Crystal; Symmetry; Case; Functional; Remark; Result
H₂O(ads) on Cl-precovered Mo(110) with an Cl areal density of 5.3 × 10^14 cm⁻²; -; surface cell area 1.12 nm²; r²SCAN+rVV10//rev-vdW-DF2; the same calculation in rev-vdW-DF2 missed its lab check on clean surfaces; "ΔE_ads (negative for stable adsorption) -0.73 eV; change in adsorption energy relative to the clean surface (positive = weaker binding) 0.07 eV"
fluorinated α-phase Al₂O₃(0001) with 10.2 F per square nanometre; -; reaction Al* + 3 F* + en(g) → Al vacancy + AlF3(en)(g) (en = ethylenediamine) at a top Al atom (originally bonded to 3 F and 3 O), restructured surface, 1.37 nm² supercell; RPBE//r²SCAN+rVV10; "not checked against measurements; the surface has many rebuilt forms, and lower ones may exist"; ΔE_rxn per atom removed (overall reaction) 1.24 eV
Mo₂N (dimolybdenum nitride); I4₁/amd; freestanding 0.21-nm-thick (100)-oriented thin film, 1-atomic-layer slab, [010] transport direction, 300 K; RPBE on rescaled r²SCAN geometries; not checked against measurements; "ballistic conductance divided by width (G_b/W) 4.00 G₀/nm; ballistic electrical conductance divided by cross-section area 1.45 ×10¹⁵ S/m²; per-area ballistic conductance ratio (G/A)/(G/A)_bulk 1.57; bulk-normalized conductivity (CRTA, same τ as bulk) 1.70; proportion of the ballistic conductance G_bal in the spin channel with the higher transmission 50 %"
bare Rh(111) substrate; -; ordered monolayer of the carboxylic acid C11H5F17O2 (R-COOH → RCOO* + ½ H2, R = 1H,1H,2H,2H-perfluorodecyl), molecules packed at 2.68 per nm², 1 to a cell; r²SCAN+rVV10 on rev-vdW-DF2 geometries; not checked against measurements; "reaction energy per molecule relative to the uncoated surface and gas-phase molecules (negative = favorable) -1.90 eV; bare-surface work function Φ_0 5.24 eV"
SiC (silicon carbide); F-43m; Ge substituting for Si at the Si core of a 90° Shockley partial, Burgers vector 1/6⟨112⟩, line along ⟨110⟩, glide plane (111), core structure: glide set, with the double-period reconstruction, one defect per 12.3 Å of line; HSE06 on r²SCAN geometries; the same calculation in r2SCAN missed its lab check in Si; dislocation binding energy of the defect with charge 0, positive if attractive 0.28 eV
Pca2₁ Hf₀.₅Zr₀.₅O₂ with Al on 12.5% and W on 6.25% of the cation sites; -; fully relaxed at zero stress, one Hf₁₃Zr₁₃Al₄W₂O₆₄ special quasirandom structure, uniform switching path that exchanges the polar and spacer layers; r²SCAN+rVV10; -; "average relative displacement of anions and cations on polarization reversal 0.381 Å; effective anion charge averaged over the switching path -1.94 e"
Mo₃Si (trimolybdenum silicide); Pm-3n; P interstitial (Pᵢ), additional low-lying site, P located 1.22 Å from the nearest unrelaxed Mo position and adjacent to 5 Mo and 2 Si, host Mo relaxed away from the lattice sites; r²SCAN; rough, from a coarse k-mesh; relaxation volume 19.0 Å^3
the reaction Ta(CH3O)4* → Ta(CH3O)3* + CH3O* on Al-terminated Al3Ta(110) precovered with 10.8 O per nm²; -; 1.4 nm² cell; RPBE//rev-vdW-DF2; "the layer has a lower arrangement that the search missed; the barrier may be too high, as the path starts above the reactants' lowest state; the saddle has no imaginary mode on a rigid slab; the surface itself rearranges; counts from the reactant's rearranged layer; the barrier may be too low, as DFT didn't follow the whole path"; TS energy shift, covered minus clean surface, gas-referenced 0.19 eV
amorphous In-Ga oxide (In:Ga = 1:1); -; "O atom (bonded to 4 In; 2.54 Å from the defect) at an O vacancy (charge 0; the missing O was bonded to 3 In and 1 Ga; nearest metals Ga at 1.6 Å, In at 2.1 Å, In at 2.3 Å, In at 2.6 Å and In at 3.2 Å)"; HSE06 on r²SCAN geometries; "such values missed their lab check; a learned potential made the glass"; C_Q (e²qQ/h) of ¹⁷O -1.94 MHz
β-Si₃N₄(0001) surface with 6.0 NH₂ groups and 6.0 NH groups per nm²; -; "etch step (*N)GeF3 + HF(g) → *NH + GeF4(g) (HF breaking the last Ge-N back bond; once the site has reacted with 2 HF; Ge in place of the reacting Si atom; the site also has a dative bond to *NH; the site also has a dative bond to *NH2), 1.50 nm² surface cell"; transition-state theory on HSE06-D3(BJ)//r²SCAN+rVV10 with a ωB97M-V cluster correction; "r2SCAN+rVV10 missed its lab check on barriers; a higher saddle may lie on the way; other bonds change too; the reference surface relaxed to a lower form"; "log10(r/s⁻¹) for barrier crossing per vacant site from the gas at 1 Torr and 25 °C -13.2; log10(r/s⁻¹) for barrier crossing per vacant site from the gas at 1 Torr and 250 °C -6.0; log10(r/s⁻¹) for barrier crossing per vacant site from the gas at 1 Torr and 600 °C -2.0; log10 of the rate constant in s⁻¹ for reaction from the adsorbed state at 25 °C -12.7; log10 of the rate constant in s⁻¹ for reaction from the adsorbed state at 250 °C -1.3; log10 of the rate constant in s⁻¹ for reaction from the adsorbed state at 600 °C 4.9"
Ta4N3; I4/mmm; H trapped at a vacancy of N, the lowest of the inequivalent N sites, H next to 6 Ta; r²SCAN+rVV10 on rescaled r²SCAN geometries; "not checked against measurements; a site further from the vacancy may bind it more"; "binding energy of interstitial hydrogen to the vacancy excluding ZPE (positive for attraction) 0.07 eV; energy released when the vacancy captures an interstitial H atom (positive if exothermic, with r²SCAN zero-point correction) 0.02 eV"
gas-phase dissociative ionization e⁻ + La(NH2)(OEt)2 → La(OEt)2 + NH2⁺ + 2 e⁻; -; -; r²SCAN-D4//ωB97X-D3(BJ); not checked against measurements; thermochemical threshold E_th(0 K) 14.71 eV
amorphous In-Zn oxide (In:Zn = 2:1); -; "O atom (bonded to 3 In and 1 Zn; 3.43 Å from the defect) at an O vacancy holding two H (charge 0; as two H on metals; the missing O was bonded to 4 In; nearest metals In at 2.1 Å, In at 2.3 Å, In at 2.4 Å, In at 2.8 Å and Zn at 3.7 Å)"; r²SCAN; "not checked against measurements; a learned potential made the glass; with the core hole its sign may differ"; "initial-state chemical shift of the O 1s binding energy from its mean in the defect-free film -0.04 eV; change in the atom's initial-state O 1s binding energy on introducing the defect -0.04 eV"
gaseous SnCl2(OMe); -; name: dichloro(methoxo)tin; binary-encounter-Bethe (BEB) theory on G0W0 levels//ωB97X-D3(BJ); this method missed its lab check; peak electron-impact total ionization cross section (TICS) 15.4 Å²
α-cristobalite SiO2(101) with 4.9 single silanols per nm²; -; "band of the bend of OH bonded to Si (mixed with the Si-O stretch of OH bonded to Si; the higher in wavenumber of 2 such; one mode per cell) at the reacting site before the step O-HfCl3* + HCOOH → O-HfCl2(O2CH)* + HCl (earlier: HfCl4 binds at O-H and loses Cl as HCl), 1.6 nm² cell"; r²SCAN+rVV10; not checked against measurements; surface-normal component of the infrared intensity per cell 52 km/mol
ScCl₃ + CH₃SH → Sc(CH₃S)Cl₂ + HCl (gas-phase protonolysis); -; -; CCSD(T)//ωB97X-D3(BJ); the same calculation in ωB97M-V missed its lab check on transition metals' reaction enthalpies; ΔH_rxn at 298 K 73.3 kJ/mol
bixbyite indium oxide; -; defect pair of Zn replacing In and Ga replacing In (Zn_In–Ga_In), charge 0, spin 1/2, on the In site with 6 O at a mean 2.18 Å and the In site with 6 O at a mean 2.19 Å, about C1 symmetry, nucleus: O with 4 In at 2.13 to 2.27 Å, 2.71 Å from the atom with the most spin; HSE06; a lower, rearranged state exists; "principal component of A(¹⁷O) with the smallest absolute value 1.98 MHz; intermediate-magnitude principal value of the ¹⁷O hyperfine tensor 2.34 MHz; principal component of A(¹⁷O) with the largest absolute value -29.4 MHz; core-polarisation term of the isotropic ¹⁷O HFCC 8.88 MHz"
clean (111) surface of copper; -; one impact of a neutral 75 eV Ar atom, impact along the surface normal, target point offset 0.1 Å from the center of the largest top-layer opening, initial lateral distances 1.36 and 1.47 Å to top Cu atoms, substrate temperature 0 K, depths referenced to the highest host atom, positive inward; r²SCAN molecular dynamics; one trajectory, not a mean; "shortest projectile–atom distance in the 22.7 fs snapshot 1.57 Å; shortest projectile–atom distance in the 27.3 fs snapshot 1.84 Å; shortest projectile–atom distance in the 48.4 fs snapshot 1.42 Å; shortest projectile–atom distance in the 137.6 fs snapshot 2.36 Å; shortest projectile–atom distance in the 243 fs snapshot 2.96 Å; shortest projectile–atom distance in the 303.9 fs snapshot 4.17 Å"
cubic SrTiO3 (Pm-3m) with F on 1.23% of the O sites (6.2×10²⁰ cm⁻³); -; periodic array of neutral dopants, at the undoped r2SCAN lattice, no spin-orbit coupling; LAK on r²SCAN geometries; "not checked against measurements; forms that distort the whole host were lower"; "dopant-induced VB edge shift (host-core reference) -0.037 eV; VBM spectral weight 98 %; percentage contribution of fluorine to the valence band maximum (VBM) 0.1 %; CBM shift upon doping, with host-core alignment 0.042 eV; conduction-band-edge spectral weight after doping 99 %; F contribution to the conduction band minimum 0.0 %"
silicon vacancy close to the Si(001)/Al₂O₃ interface; -; 3.0 Å into the Si from interface 2, the lower (001) face of Si against Al2O3, at a site bonded to 4 Si; HSE06; "one site in one model; a broken-symmetry spin state; this method missed its lab check"; "(0/-1) charge transition level above the Si VBM 0.69 eV; E_c − E(0/-1), Si 0.44 eV; thermodynamic transition level ε(0/-1) relative to the valence band maximum of amorphous Al₂O₃ 4.10 eV; thermodynamic transition level (0/-1), energy below the conduction band minimum of amorphous Al₂O₃ 1.33 eV"
short-circuited VN(111)/wz-Zn₀.₆₇Mg₀.₃₃O(0001)/VN(111) heterostructure with each electrode terminated by its V plane; -; 8 cation planes across the film, ordered cation sublattice with zigzag chains of the minority species, film's in-plane lattice imposed on NaCl-type VN, no domain walls; LDA on r²SCAN+rVV10 geometries; "the same calculation in r2SCAN+rVV10 missed its lab check; an electrode reconstructed; an interface reacted; carriers spilled into the film in r2SCAN+rVV10, so barriers and fields reflect a pinned band edge, not the interface; includes any change in the interface's bonding"; change in electron Schottky barrier height on polarization reversal (P away from minus toward the electrode) -1.31 eV
a-In-Sn-O (In:Sn = 9:1) containing an H_i defect; -; sample #4 (153 atoms), Fermi level at the CBM, relative to ½H₂; HSE06; "a learned potential made the glass; not checked against measurements"; "E_f at the most stable site (q = +1) -1.40 eV; formation energy at the most stable site in charge state -1 (hydride only at charge -1) 1.32 eV"
SiH₂I₂* → SiHI₂* + H* on Br-precovered, Si-terminated TaSi₂(10-12) (7.9 Br/nm²); -; surface cell area 1.53 nm²; rev-vdW-DF2; "this method missed its lab check on clean surfaces' barriers; the layer has a lower arrangement that the search missed; the surface itself rearranges; the layer rearranges into a higher form than its reference, and a lower one may exist; may include a further rebuilding of the surface; the barrier may be far too high, as the top wasn't joined to the reactant; no saddle, as the path falls straight to the products"; highest energy on the proposed pathway, relative to the vapor-phase reactant 1.63 eV
the reaction Ru(acac)* + H* → Ru* + Hacac* on Al/Ru-terminated RuAl(110); -; Hacac: acetylacetone (enol), acac: acetylacetonate; harmonic transition-state theory on r²SCAN+rVV10//rev-vdW-DF2; "the same calculation in rev-vdW-DF2 missed its lab check on barriers; the saddle is only one stage's, and another may be higher; a much lower path may exist; DFT didn't follow the whole path; the slab's lower magnetic state isn't used"; "log10 of the forward rate constant in site⁻¹ s⁻¹ at 200 °C and unit coverages -9.6; log10 of the forward rate constant in site⁻¹ s⁻¹ at 300 °C and unit coverages -5.7; log10 of the forward rate constant in site⁻¹ s⁻¹ at 400 °C and unit coverages -3.0; log10 of the reverse rate constant in s⁻¹ at 300 °C, per site at unit coverages 4.0"